gaseous Co(acac)2 (10 Pa in 100 Pa of N2, acac: acetylacetonate) was studied in unimolecular rate theory on r2SCAN-D4//PBE0-D3(BJ) (remark: the same calculation in ωB97M-V missed its lab check on main-group rates), where its log10 of an upper bound on the total one-step unimolecular decomposition rate in s⁻¹ (100 °C) equals -20.5, its log10 of an upper bound on the total one-step unimolecular decomposition rate in s⁻¹ (200 °C) equals -11.6, its log10 of an upper bound on the total one-step unimolecular decomposition rate in s⁻¹ (300 °C) equals -6.2, its log10 of an upper bound on the total one-step unimolecular decomposition rate in s⁻¹ (400 °C) equals -3.0 and its temperature at which an upper bound on the total one-step unimolecular decomposition rate reaches 0.01 s⁻¹ equals 435 °C.
Within optB88-vdW//rev-vdW-DF2, BH$_{2}$Cl(a) → BHCl(a) + H(a) on the Cu(111) facet (remark: the same calculation in rev-vdW-DF2 missed its lab check) is found to have an activation barrier from the adsorbed reactant of 0.60 eV and an energy of the transition state relative to the gas-phase reactant of -0.31 eV.
Within PBEsol, the band of the antisymmetric N-H stretch of weakly hydrogen-bonded NH2 bonded to Si (one mode per cell) at the reacting site after the step N-H* + MoO2Cl2 → N-MoO2Cl* + HCl on Si(100)-(2×1), with one NH2 and one H on each dimer, and every NH2 on the same side of the row (1.2 nm² cell) (remark: the product may have lower forms) is found to have a harmonic wavenumber of 3527 cm-1.
Fe$_\text{Ga}$ in zinc blende gallium(III) arsenide (space group F$\bar{4}$3m) (neutral, 5 unpaired electrons, 1e20 defects/cm³) was studied in HSE06 (partly with r2SCAN force constants) + T-matrix and Boltzmann transport (remark: the same calculation in r2SCAN missed its lab check; leaves out scattering by the defect's spin or reorientation; the change in the bonds probably reaches beyond the atoms calculated), where its reduction of the lattice thermal conductivity at 300 K equals 19 % and its added thermal resistivity at 300 K equals 5.0 m K/kW.
Experiment gives Al4C3 (R-3m) a formation enthalpy of -209 kJ/mol, or -0.309 eV/atom (298 K). rhombohedral Al4C3 (space group R-3m) was studied in RPBE//rev-vdW-DF2 (remark: not checked against measurements), where its formation energy equals -0.08 eV per atom.
a substitutional chlorine impurity (Cl_O) in an amorphous oxide of In and Ga in the atomic ratio 1:1 (at an O site originally bonded to Ga at 1.83 Å, In at 2.09 Å, In at 2.10 Å) was studied in r2SCAN (remark: a learned potential made the glass; not checked against measurements; one site in one model; the ion has left its site, so it's more like an interstitial near a neutral vacancy), where its transition level below conduction band (+1/-1) equals -0.58 eV.
C$_\text{i}$ in monoclinic zirconium oxide (space group P2$_{1}$/c) (charge +3, spin 1/2, about C1 symmetry, nucleus: Zr with 7 O at 2.03 to 2.25 Å and 1 C at 2.65 Å, 2.65 Å from the atom with the most spin) was studied in r2SCAN on HSE06 geometries (remark: this charge is never the stable one; the isotropic part lacks core polarization; in a test radical the isotropic part was over 25% off the all-electron value), where its axial ⁹¹Zr hyperfine coupling b (A∥ = a + 2b) equals 0.67 MHz.
the reaction RhCp(CO)2* + H* → Rh(CO)2* + CpH* on Al/Rh-terminated RhAl(110) was studied in RPBE//rev-vdW-DF2 (remark: the saddle has no imaginary mode on a rigid slab; the saddle is only one stage's, and another may be higher; the barrier may be too low, as DFT didn't follow the whole path; DFT didn't follow the whole path), where its activation barrier from the separately adsorbed reactants equals 1.19 eV.